First-principles data

| Formula | Space group | System | Theory | Remark | Result |
|---|---|---|---|---|---|
| free pair of neutral iron and molybdenum atoms | - | lowest-lying electronic state obtained | scalar-relativistic r2SCAN | - | HOMO energy at 0.6 Å -3.25 eV; HOMO energy at 0.7 Å -3.96 eV; HOMO energy at 0.8 Å -4.02 eV; HOMO energy at 0.9 Å -4.17 eV; HOMO energy at 1 Å -3.47 eV; HOMO energy at 1.1 Å -3.40 eV |
| HfN | Fm-3m | cleavage on the (100) plane, cut between atomic planes 2.26 Å apart, with Hf and N outermost on both sides | r2SCAN | not checked against measurements | work of cleavage into two relaxed (1×1) surfaces 3.38 J/m^2; rigid W_sep (both faces together, unrelaxed) 3.86 J/m^2; critical cleavage stress σc for rigid separation 33.0 GPa; opening displacement at peak traction 0.45 angstrom; unrelaxed cleavage energy per broken bond 1.23 eV |
| the gas-phase dissociative electron attachment e⁻ + BBrI → BI + Br⁻ | - | - | B2GP-PLYP-D3(BJ)//ωB97X-D3(BJ) | not checked against measurements | thermodynamic energy threshold E_thr at 0 K -0.20 eV |
| gas-phase dissociation BH2Et⁺ → BHEt + H⁺ | - | - | ωB97M-V//ωB97X-D3(BJ) | not checked against measurements | dissociation energy at 0 K 7.79 eV |
| reaction WF6(g) + 3/2 SiH3CH3(g) → W(s) + 3/2 SiF4(g) + 9/4 H2(g) + 3/2 CH3(g) | - | - | ωB97M-V with measured sublimation enthalpies | this method missed its lab check | ΔrH(298 K) -3.07 eV |
| alpha-quartz SiO2 | P3221 | C on Si's site next to P on Si's site, charge 0, spin 1/2, about C1 symmetry, nucleus: Si with 4 O at 1.61 to 1.63 Å, 2.7 Å from the atom with the most spin | HSE06 | this charge is never the stable one; the isotropic part lacks core polarization | Fermi-contact hyperfine coupling a for silicon-29 -4.45 MHz; ²⁹Si dipolar hyperfine coupling T (A∥ = a_iso + 2T) -1.42 MHz |
| the gas-phase reaction CoCp2 → CoCp + Cp | - | - | r2SCAN-D4//PBE0-D3(BJ) | not checked against measurements; a ground state's spin is unsure | ΔH_298K of reaction 388.5 kJ/mol |
| the reaction (CH3)3CNH* → (CH3)3CN* + H* on Si-terminated hexagonal MoSi2(10-11) | - | - | r2SCAN+rVV10//rev-vdW-DF2 | not checked against measurements | ΔrE for separately adsorbed species 0.04 eV |